Calculated properties

* (100) CsRbBi2S4 surface in C2, 7.8 Å slab: DFT-r2SCAN computed smallest direct gap 2.171 eV
* Tl2Se5, slab cut parallel to the (010) plane, thickness: approx. 12 Å: DFT-HSE06 computed smallest direct gap 1.008 eV
* (11-20) SrAuP surface in P6_3/mmc, 4.3 Å slab: sX-LDA computed smallest direct gap 1.132 eV
* (100) SrAs surface in Immm, 11.4 Å slab: DFT-HSE06 computed smallest direct gap 0.835 eV
* (010) CsH2N surface in P2_1/m, 10.4 Å slab: SCAN computed smallest direct gap 2.160 eV
* (100) AuAsO4 surface in I-4, 9.0 Å slab: HSEsol+SOC computed smallest direct gap 3.338 eV
* InAl4AsSb4 in R3m: MS1 computed smallest direct gap 0.300 eV
* ordered Cs0.4Li0.6At in C2/m: HSEsol computed smallest direct gap 3.598 eV, hole mass (harmonic mean over directions) 0.761 m_e